DFT results

Within DFT-PBEsol, polar orthorhombic (Pca21) Hf0.5Zr0.5O2 with Al on 3.12% of the cation sites and P on 3.12% of the cation sites (stress-free, one quasi-random Hf15Zr15AlPO64 cell) is found to have a one third of the trace of the static dielectric tensor at fixed strain of 24.8, a κ along the long axis a (static, fixed strain) of 20.1, an ε<sub>b</sub> at fixed strain (static) of 27.0 and an ε<sub>33</sub>^S (static, polar axis c) of 27.3.
Within DD-PBE0 on HSE06 geometries, interstitial Co in α-Al2O3 [R-3c] (charge +1, spin 1, about S6 symmetry, nucleus: Al with 6 O at 1.84 to 2.01 Å and 1 Co at 2.18 Å, 2.18 Å from the atom with the most spin, mean of 2 alike) (remark: the isotropic part lacks core polarization) is found to have a ²⁷Al isotropic hyperfine coupling constant of -18.0 MHz and a ²⁷Al dipolar hyperfine coupling b (A<sub>∥</sub> = a<sub>iso</sub> + 2b) of 0.93 MHz.
The band of the torsion of CH3 bonded to N (mixed with the skeletal bend at Hf bonded to C and three N; Hf-N stretch of N bonded to two C and Hf; the lower in wavenumber of 2 such; one mode per cell) at the reacting site after the step C-H* + Hf(NMe2)4 → C-Hf(NMe2)3* + HNMe2 on diamond(111), with one H on each top C atom (0.9 nm² cell) was studied in rev-vdW-DF2 (remark: not checked against measurements; the product may have lower forms; less sure, as it couples to atoms that were held), where its IR intensity per cell from the dynamic dipole normal to the surface equals 5.5 km/mol.
The reaction Sr-O + HF → Sr-F + H-O of one molecule with one Sr-O bond in amorphous SrTiO3 (at one 2.54 Å bond picked for a low product, with the attacked Sr bonded to 7 O, and the leaving O to 1 Ti and 3 Sr at angles of 100°, 104° and 146° to the bond) was studied in PBE0-D3(BJ) on r2SCAN+rVV10 geometries (remark: the same calculation in r2SCAN+rVV10 missed its lab check on reaction energies; a learned potential made the glass; other bonds change too; the search is unsure in glasses with a metal; the molecule falls apart with no barrier; the attacked bond doesn't fully break), where its energy change on reaction, starting from the free gas and the gas-free glass (negative when favoured) equals -2.16 eV.
Within rev-vdW-DF2, CH<sub>3</sub>C(C)O(ads) → CH<sub>3</sub>CC(ads) + O(ads) on RhSi(011) (MnP structure, b < a < c), Si termination, Si precoverage 15.2 nm⁻² (1.58 nm² cell) (remark: the barrier may be too high, as the path starts above the reactants' lowest state; the surface itself rearranges) is found to have a C–O distance in the transition state, breaking bond of 1.89 angstrom, a TS imaginary mode frequency with a frozen slab (absolute value) of 358 cm-1, a net charge on the adsorbate at the saddle point (Bader partitioning) of -3.56 e and a ZPE difference between transition state and initial state of -0.07 eV.
Within DFT (r2SCAN), Co [P63/mmc] (in tension along [2-1-10], other stresses relaxed) (remark: past the peak, where the crystal may have given way) is found to have a tensile Cauchy stress σ at a strain of 3.4% of 3.19 GPa.
Mg on Si's site next to interstitial O in 4H-SiC [P63mc] (4H polytype, charge -1, spin 1/2, on the quasi-cubic site of Si, about Cs symmetry, nucleus: Mg with 1 O at 1.94 Å and 4 C at 2.05 to 2.34 Å, part of the defect, 2.34 Å from the atom with the most spin) was studied in DD-PBE0 on HSE06 geometries (remark: the isotropic part lacks core polarization), where its isotropic hyperfine constant a(²⁵Mg) equals 2.27 MHz and its b(²⁵Mg) = (A∥ − a)/2 equals -0.34 MHz.
Within HSE06-D3(BJ) on r2SCAN+rVV10 geometries, a bilayer of PtSSe (Se-Pt-S from the bottom) on H-MoTe2 midway between AbA BaC and AbA CbA stacking (sites lettered from the bottom, anions in capitals, strained to a common lattice) (remark: not checked against measurements; sensitive to the layer spacing, which this method didn't relax) is found to have a relative energy with respect to AbA BaC stacking of 42.91 meV per unit cell.
substitutional Si on the C site near the SiO<sub>2</sub>/4H-SiC(11-20) interface (3.8 Å into the 4H-SiC from interface 1, at a site bonded to 4 Si) was studied in hybrid DFT (HSE06) (remark: one site in one model; one charge is only metastable; this method missed its lab check), where its trap energy E<sub>T</sub> − E<sub>V</sub> for the +2/+1 transition, with E<sub>V</sub> of 4H-SiC equals -0.17 eV, its ε(+2/+1) relative to the conduction band minimum of 4H-SiC, measured downward equals 3.31 eV, its E(+2/+1) − E<sub>V</sub>, with E<sub>V</sub> of amorphous SiO<sub>2</sub> equals 2.22 eV and its E<sub>CBM</sub>(a-SiO<sub>2</sub>) − ε(+2/+1) equals 5.25 eV.
Within hybrid DFT (HSE06), the Ga<sub>Mg</sub> defect in rock-salt magnesium oxide (net spin 0 μB at charge +1 and 1 μB at charge 0) (remark: one charge is never the lowest (negative U); from an extrapolated curve; such values missed their lab check) is found to have a relaxation energy in charge state 0, from the equilibrium geometry of charge state +1 of 1.46 eV and a S (q = 0, from the q = +1 geometry) of 21.
Within PBE0-D4//rev-vdW-DF2, the sublimation Zn2(C6H19N4Si)2(hmds)2(s) → Zn2(C6H19N4Si)2(hmds)2(g) (C6H19N4Si has SMILES CN(C)[Si]([NH-])(N(C)C)N(C)C) (molecular crystal, space group P21/c, 2 formula units per primitive cell) (remark: the same calculation in rev-vdW-DF2 missed its lab check on differences between like compounds) is found to have a static sublimation energy without vibrational contributions of 159.3 kJ mol⁻¹, a subl. enthalpy (298 K, ΔE<sub>static</sub> − 2RT approximation) of 154.3 kJ mol⁻¹ and a D4 London dispersion contribution to the sublimation energy (no vibrations) of 200.2 kJ mol⁻¹.
Within ωB97M-V//r2SCAN+rVV10, the ligand transfer F* + AlCl(CH3)2 → CH3* + AlFCl(CH3), which hands CH3 to a top Sc atom (originally bonded to 5 F; already with 2 CH3 in place of as many F) on ScF3(100) at its fivefold site (1.62 nm² cell) (remark: r2SCAN+rVV10 missed its lab check on barriers; a lower path may exist; other bonds change too) is found to have a backward barrier from the adsorbed product state of 0.06 eV.